DFT (PBEsol) run on Ba2SO [Pmma], P2/m order with 50% unlike pairs (remark: doubtful: a label or description may not fit the structure that was computed) finished: relative energy E_rel (reference: Pnnm ordering) = -6.221 meV atom⁻¹